Computed values

compound  case  theory  remark  result
clean tungsten (110) surface  reaction Hf(NMe2)4 → C8H23HfN4* + H* (by C-H scission; Hf(NMe2)4 = tetrakis(dimethylamido)hafnium) at a full inhibitor layer of phenol (bound by phenol → C6H5O* + ½ H2; 2.7 per nm²), 1.48 nm² cell, gas at 10 Pa  transition-state theory on rev-vdW-DF2//r²SCAN+rVV10  not checked against measurements; a product has no bond to the surface, and might desorb; with estimated vibrations  log10 of the reverse rate constant in s⁻¹ (250 °C) 11.1
clean ruthenium (0001) surface  reaction C3H4F3S* → C3H4F3* + S* at a full inhibitor layer of CF3C2H4SH (bound by CF3C2H4SH → C3H4SF3* + ½ H2; 5.7 per nm²), 1.57 nm² cell  transition-state theory on r²SCAN+rVV10  this method missed its lab check on layers' densities and losses; the products may lie far above their lowest places; with estimated vibrations  log10 of the reverse rate constant in s⁻¹ (250 °C) 8.3
bare TiN(100)  reaction [C3H7O]* + MoO2Cl2 → Cl* + [C3H7O]MoO2Cl at a full inhibitor layer of isopropanol (bound by iPrOH → C3H7O* + ½ H2; 5.0 per nm²), less one molecule per cell,, 1.78 nm² cell, gas at 10 Pa  transition-state theory on r²SCAN+rVV10  not checked against measurements; in the adsorbed product the ligand only bridges to the surface; with estimated vibrations  log10 of the reverse rate constant in s⁻¹ (400 °C) 12.7; Arrhenius activation energy of desorption of the gaseous product (400 °C) 1.28 eV; log10 of the prefactor of desorption of the gaseous product in s⁻¹ (400 °C) 20.5; log10 of the rate constant of desorption of the gaseous product in s⁻¹ (400 °C) 10.9
clean copper (100) surface  reaction Hf(NMe2)4 → C8H23HfN4* + H* (by C-H scission; Hf(NMe2)4 = tetrakis(dimethylamido)hafnium) at a full inhibitor layer of butanethiol (bound by BuSH → C4H9S* + ½ H2; 5.9 per nm²), less one molecule per cell,, 1.01 nm² cell, gas at 10 Pa  transition-state theory on rev-vdW-DF2//r²SCAN+rVV10  not checked against measurements; a higher saddle may lie on the way; a product has no bond to the surface, and might desorb; the reference layer relaxed to a lower form; with estimated vibrations  log10 of the reverse rate constant in s⁻¹ (250 °C) -4.6